{"compound": "TaI5 + SiH2Cl2 → TaHI4 + SiHCl2I ligand-exchange transition state in the gas phase", "system": "singlet path", "method": "ωB97X-D3(BJ)", "Ta-I distance (breaking bond) [Å]": 2.83, "Ta-I Mayer bond order (breaking bond)": 0.67, "Si-H distance (breaking bond) [Å]": 1.64, "Si-H Mayer bond order (breaking bond)": 0.42, "Ta-H distance (forming bond) [Å]": 1.85, "Ta-H Mayer bond order (forming bond)": 0.43}
{"compound": "the gas-phase abstraction TaI5 + SiH3 → TaI4 + SiH3I", "method": "ωB97X-D3(BJ)", "Ta-I distance (reacting bond in the first reactant) [Å]": 2.61, "Ta-I Mayer bond order (reacting bond in the first reactant)": 1.26, "Hirshfeld charge on the Ta in the first reactant [e]": 0.34}
{"compound": "gas-phase ligand-exchange reaction TaI5 + Al(CH3)2Cl → TaClI4 + Al(CH3)2I", "method": "ωB97X-D3(BJ)", "Ta-I distance (reacting bond in the first reactant) [Å]": 2.61, "Ta-I Mayer bond order (reacting bond in the first reactant)": 1.26, "Hirshfeld charge on the Ta in the first reactant [e]": 0.34, "Al-Cl distance (reacting bond in the second reactant) [Å]": 2.11, "Al-Cl Mayer bond order (reacting bond in the second reactant)": 1.14, "Hirshfeld charge on the Al in the second reactant [e]": 0.58}
{"compound": "prereactive complex in the gas-phase abstraction reaction of TaI5 with SiCl3 forming TaI4 and SiCl3I", "system": "doublet", "method": "ωB97X-D3(BJ)", "Ta-I distance (bond that the reaction breaks) [Å]": 2.65, "Ta-I Mayer bond order (bond that the reaction breaks)": 1.21, "Si-I distance (bond that the reaction forms) [Å]": 4.16, "Si-I Mayer bond order (bond that the reaction forms)": 0.00}
{"compound": "an intermediate of the gas-phase ligand exchange TaI5 + Al(CH3)3 → Ta(CH3)I4 + Al(CH3)2I", "system": "singlet, with both the old and the new bonds", "method": "ωB97X-D3(BJ)", "Ta-I distance (bond that the reaction breaks) [Å]": 2.85, "Ta-I Mayer bond order (bond that the reaction breaks)": 0.74, "Al-C distance (bond that the reaction breaks) [Å]": 2.12, "Al-C Mayer bond order (bond that the reaction breaks)": 0.53, "Ta-C distance (bond that the reaction forms) [Å]": 2.38, "Ta-C Mayer bond order (bond that the reaction forms)": 0.68}
{"compound": "intermediate complex on the reactant side of the transition state for the gas-phase insertion TaI5 + SiF2 → Ta(SiF2I)I4", "system": "singlet", "method": "ωB97X-D3(BJ)", "Ta-I distance (bond that the reaction breaks) [Å]": 2.81, "Ta-I Mayer bond order (bond that the reaction breaks)": 0.77, "Ta-Si distance (bond that the reaction forms) [Å]": 3.45, "Ta-Si Mayer bond order (bond that the reaction forms)": 0.03, "Si-I distance (bond that the reaction forms) [Å]": 2.81, "Si-I Mayer bond order (bond that the reaction forms)": 0.53}